Relaxed structures from a DFT study of an ordered alloy with Ru on 1 of 16 Cu sites in Cu (Fm-3m); neutral Cu15Ru cell of symmetry Im-3m, in tension along [110]

They can include metastable forms, forms that only their symmetry keeps from distorting, and reference structures, such as a clean host or a free molecule. Many lattices were held, and may come from another functional.

The crystal with its guest (Cu15Ru), relaxed in r2SCAN with the lattice free:
{"group": "Im-3m", "cell": {"a": 7.185}, "sites": [["Cu", "6b", 0, 0, 0.5], ["Cu", "24h", 0, 0.252, 0.252], ["Ru", "2a", 0, 0, 0]]}

The crystal with its guest (Cu15Ru), relaxed in r2SCAN with its tensile strain held at 1% and its other strains free:
{"group": "Fmmm", "cell": {"a": 7.122, "b": 10.179, "c": 10.263}, "sites": [["Cu", "4b", 0, 0, 0.5], ["Cu", "8c", 0, 0.25, 0.25], ["Cu", "8h", 0, 0.2482, 0.5], ["Cu", "8i", 0, 0, 0.2514], ["Cu", "32p", 0.2479, 0.126, 0.3739], ["Ru", "4a", 0, 0, 0]]}

The crystal with its guest (Cu15Ru), relaxed in r2SCAN with its tensile strain held at 2.5% and its other strains free:
{"group": "Fmmm", "cell": {"a": 7.026, "b": 10.208, "c": 10.416}, "sites": [["Cu", "4b", 0, 0, 0.5], ["Cu", "8c", 0, 0.25, 0.25], ["Cu", "8h", 0, 0.2485, 0.5], ["Cu", "8i", 0, 0, 0.2506], ["Cu", "32p", 0.2476, 0.126, 0.3738], ["Ru", "4a", 0, 0, 0]]}

The crystal with its guest (Cu15Ru), relaxed in r2SCAN with its tensile strain held at 5% and its other strains free:
{"group": "Fmmm", "cell": {"a": 6.846, "b": 10.278, "c": 10.67}, "sites": [["Cu", "4b", 0, 0, 0.5], ["Cu", "8c", 0, 0.25, 0.25], ["Cu", "8h", 0, 0.2491, 0.5], ["Cu", "8i", 0, 0, 0.2491], ["Cu", "32p", 0.2469, 0.1261, 0.3736], ["Ru", "4a", 0, 0, 0]]}

The crystal with its guest (Cu15Ru), relaxed in r2SCAN with its tensile strain held at 7.5% and its other strains free:
{"group": "Fmmm", "cell": {"a": 6.631, "b": 10.383, "c": 10.924}, "sites": [["Cu", "4b", 0, 0, 0.5], ["Cu", "8c", 0, 0.25, 0.25], ["Cu", "8h", 0, 0.25, 0.5], ["Cu", "8i", 0, 0, 0.2477], ["Cu", "32p", 0.246, 0.1263, 0.3734], ["Ru", "4a", 0, 0, 0]]}

The crystal with its guest (Cu15Ru), relaxed in r2SCAN with its tensile strain held at 6.25% and its other strains free:
{"group": "Fmmm", "cell": {"a": 6.743, "b": 10.327, "c": 10.797}, "sites": [["Cu", "4b", 0, 0, 0.5], ["Cu", "8c", 0, 0.25, 0.25], ["Cu", "8h", 0, 0.2495, 0.5], ["Cu", "8i", 0, 0, 0.2484], ["Cu", "32p", 0.2465, 0.1262, 0.3735], ["Ru", "4a", 0, 0, 0]]}

The crystal with its guest (Cu15Ru), relaxed in r2SCAN with its tensile strain held at 10% and its other strains free:
{"group": "Fmmm", "cell": {"a": 6.354, "b": 10.571, "c": 11.178}, "sites": [["Cu", "4b", 0, 0, 0.5], ["Cu", "8c", 0, 0.25, 0.25], ["Cu", "8h", 0, 0.2488, 0], ["Cu", "8i", 0, 0, 0.2465], ["Cu", "32p", 0.2449, 0.1265, 0.3732], ["Ru", "4a", 0, 0, 0]]}

The crystal with its guest (Cu15Ru), relaxed in r2SCAN with its tensile strain held at 6.83% and its other strains free:
{"group": "Fmmm", "cell": {"a": 6.694, "b": 10.35, "c": 10.856}, "sites": [["Cu", "4b", 0, 0, 0.5], ["Cu", "8c", 0, 0.25, 0.25], ["Cu", "8h", 0, 0.2497, 0.5], ["Cu", "8i", 0, 0, 0.2481], ["Cu", "32p", 0.2463, 0.1262, 0.3734], ["Ru", "4a", 0, 0, 0]]}

The crystal with its guest (Cu15Ru), relaxed in PBEsol with the lattice free:
{"group": "Im-3m", "cell": {"a": 7.164}, "sites": [["Cu", "6b", 0, 0, 0.5], ["Cu", "24h", 0, 0.2518, 0.2518], ["Ru", "2a", 0, 0, 0]]}

The crystal with its guest (Cu15Ru), relaxed in PBEsol with its tensile strain held at 1% and its other strains free:
{"group": "Fmmm", "cell": {"a": 7.103, "b": 10.146, "c": 10.233}, "sites": [["Cu", "4b", 0, 0, 0.5], ["Cu", "8c", 0, 0.25, 0.25], ["Cu", "8h", 0, 0.2483, 0.5], ["Cu", "8i", 0, 0, 0.2513], ["Cu", "32p", 0.248, 0.1259, 0.374], ["Ru", "4a", 0, 0, 0]]}

The crystal with its guest (Cu15Ru), relaxed in PBEsol with its tensile strain held at 2.5% and its other strains free:
{"group": "Fmmm", "cell": {"a": 7.009, "b": 10.173, "c": 10.385}, "sites": [["Cu", "4b", 0, 0, 0.5], ["Cu", "8c", 0, 0.25, 0.25], ["Cu", "8h", 0, 0.2487, 0.5], ["Cu", "8i", 0, 0, 0.2504], ["Cu", "32p", 0.2477, 0.126, 0.3739], ["Ru", "4a", 0, 0, 0]]}

The crystal with its guest (Cu15Ru), relaxed in PBEsol with its tensile strain held at 5% and its other strains free:
{"group": "Fmmm", "cell": {"a": 6.837, "b": 10.231, "c": 10.638}, "sites": [["Cu", "4b", 0, 0, 0.5], ["Cu", "8c", 0, 0.25, 0.25], ["Cu", "8h", 0, 0.2493, 0.5], ["Cu", "8i", 0, 0, 0.2489], ["Cu", "32p", 0.247, 0.126, 0.3737], ["Ru", "4a", 0, 0, 0]]}

The crystal with its guest (Cu15Ru), relaxed in PBEsol with its tensile strain held at 6.25% and its other strains free:
{"group": "Fmmm", "cell": {"a": 6.738, "b": 10.274, "c": 10.765}, "sites": [["Cu", "4b", 0, 0, 0.5], ["Cu", "8c", 0, 0.25, 0.25], ["Cu", "8h", 0, 0.2496, 0.5], ["Cu", "8i", 0, 0, 0.2482], ["Cu", "32p", 0.2466, 0.1261, 0.3736], ["Ru", "4a", 0, 0, 0]]}

The crystal with its guest (Cu15Ru), relaxed in PBEsol with its tensile strain held at 10% and its other strains free:
{"group": "Fmmm", "cell": {"a": 6.374, "b": 10.485, "c": 11.145}, "sites": [["Cu", "4b", 0, 0, 0.5], ["Cu", "8c", 0, 0.25, 0.25], ["Cu", "8h", 0, 0.2486, 0], ["Cu", "8i", 0, 0, 0.246], ["Cu", "32p", 0.2447, 0.1264, 0.3733], ["Ru", "4a", 0, 0, 0]]}

The crystal with its guest (Cu15Ru), relaxed in PBEsol with its tensile strain held at 8.75% and its other strains free:
{"group": "Fmmm", "cell": {"a": 6.516, "b": 10.39, "c": 11.018}, "sites": [["Cu", "4b", 0, 0, 0.5], ["Cu", "8c", 0, 0.25, 0.25], ["Cu", "8h", 0, 0.2494, 0], ["Cu", "8i", 0, 0, 0.2468], ["Cu", "32p", 0.2456, 0.1263, 0.3734], ["Ru", "4a", 0, 0, 0]]}

The crystal with its guest (Cu15Ru), relaxed in PBEsol with its tensile strain held at 8.12% and its other strains free:
{"group": "Fmmm", "cell": {"a": 6.578, "b": 10.353, "c": 10.955}, "sites": [["Cu", "4b", 0, 0, 0.5], ["Cu", "8c", 0, 0.25, 0.25], ["Cu", "8h", 0, 0.2497, 0], ["Cu", "8i", 0, 0, 0.2472], ["Cu", "32p", 0.2459, 0.1262, 0.3734], ["Ru", "4a", 0, 0, 0]]}

The crystal with its guest (Cu15Ru), relaxed in PBEsol with its tensile strain held at 7.5% and its other strains free:
{"group": "Fmmm", "cell": {"a": 6.635, "b": 10.323, "c": 10.892}, "sites": [["Cu", "4b", 0, 0, 0.5], ["Cu", "8c", 0, 0.25, 0.25], ["Cu", "8h", 0, 0.2499, 0], ["Cu", "8i", 0, 0, 0.2474], ["Cu", "32p", 0.2461, 0.1262, 0.3735], ["Ru", "4a", 0, 0, 0]]}

The crystal with its guest (Cu15Ru), relaxed in PBEsol with its tensile strain held at 7.11% and its other strains free:
{"group": "Fmmm", "cell": {"a": 6.669, "b": 10.305, "c": 10.852}, "sites": [["Cu", "4b", 0, 0, 0.5], ["Cu", "8c", 0, 0.25, 0.25], ["Cu", "8h", 0, 0.2499, 0.5], ["Cu", "8i", 0, 0, 0.2477], ["Cu", "32p", 0.2463, 0.1262, 0.3735], ["Ru", "4a", 0, 0, 0]]}

The crystal with its guest (Cu15Ru), relaxed in RPBE with the lattice free:
{"group": "Im-3m", "cell": {"a": 7.375}, "sites": [["Cu", "6b", 0, 0, 0.5], ["Cu", "24h", 0, 0.2512, 0.2512], ["Ru", "2a", 0, 0, 0]]}

The crystal with its guest (Cu15Ru), relaxed in RPBE with its tensile strain held at 1% and its other strains free:
{"group": "Fmmm", "cell": {"a": 7.315, "b": 10.445, "c": 10.534}, "sites": [["Cu", "4b", 0, 0, 0.5], ["Cu", "8c", 0, 0.25, 0.25], ["Cu", "8h", 0, 0.249, 0.5], ["Cu", "8i", 0, 0, 0.2506], ["Cu", "32p", 0.2487, 0.1256, 0.3744], ["Ru", "4a", 0, 0, 0]]}

The crystal with its guest (Cu15Ru), relaxed in RPBE with its tensile strain held at 2.5% and its other strains free:
{"group": "Fmmm", "cell": {"a": 7.22, "b": 10.471, "c": 10.69}, "sites": [["Cu", "4b", 0, 0, 0.5], ["Cu", "8c", 0, 0.25, 0.25], ["Cu", "8h", 0, 0.2492, 0.5], ["Cu", "8i", 0, 0, 0.2499], ["Cu", "32p", 0.2484, 0.1256, 0.3743], ["Ru", "4a", 0, 0, 0]]}

The crystal with its guest (Cu15Ru), relaxed in RPBE with its tensile strain held at 5% and its other strains free:
{"group": "Fmmm", "cell": {"a": 7.049, "b": 10.528, "c": 10.951}, "sites": [["Cu", "4b", 0, 0, 0.5], ["Cu", "8c", 0, 0.25, 0.25], ["Cu", "8h", 0, 0.2498, 0.5], ["Cu", "8i", 0, 0, 0.2484], ["Cu", "32p", 0.2477, 0.1257, 0.3742], ["Ru", "4a", 0, 0, 0]]}

The crystal with its guest (Cu15Ru), relaxed in RPBE with its tensile strain held at 10% and its other strains free:
{"group": "Fmmm", "cell": {"a": 6.597, "b": 10.762, "c": 11.473}, "sites": [["Cu", "4b", 0, 0, 0.5], ["Cu", "8c", 0, 0.25, 0.25], ["Cu", "8h", 0, 0.2483, 0], ["Cu", "8i", 0, 0, 0.2459], ["Cu", "32p", 0.2457, 0.126, 0.3738], ["Ru", "4a", 0, 0, 0]]}

The crystal with its guest (Cu15Ru), relaxed in RPBE with its tensile strain held at 6.25% and its other strains free:
{"group": "Fmmm", "cell": {"a": 6.951, "b": 10.567, "c": 11.082}, "sites": [["Cu", "4b", 0, 0, 0.5], ["Cu", "8c", 0, 0.25, 0.25], ["Cu", "8h", 0, 0.2499, 0], ["Cu", "8i", 0, 0, 0.2478], ["Cu", "32p", 0.2473, 0.1257, 0.3741], ["Ru", "4a", 0, 0, 0]]}

The crystal with its guest (Cu15Ru), relaxed in RPBE with its tensile strain held at 8.75% and its other strains free:
{"group": "Fmmm", "cell": {"a": 6.732, "b": 10.672, "c": 11.342}, "sites": [["Cu", "4b", 0, 0, 0.5], ["Cu", "8c", 0, 0.25, 0.25], ["Cu", "8h", 0, 0.249, 0], ["Cu", "8i", 0, 0, 0.2464], ["Cu", "32p", 0.2463, 0.1259, 0.3739], ["Ru", "4a", 0, 0, 0]]}

The crystal with its guest (Cu15Ru), relaxed in RPBE with its tensile strain held at 7.5% and its other strains free:
{"group": "Fmmm", "cell": {"a": 6.847, "b": 10.614, "c": 11.212}, "sites": [["Cu", "4b", 0, 0, 0.5], ["Cu", "8c", 0, 0.25, 0.25], ["Cu", "8h", 0, 0.2495, 0], ["Cu", "8i", 0, 0, 0.2471], ["Cu", "32p", 0.2469, 0.1258, 0.374], ["Ru", "4a", 0, 0, 0]]}
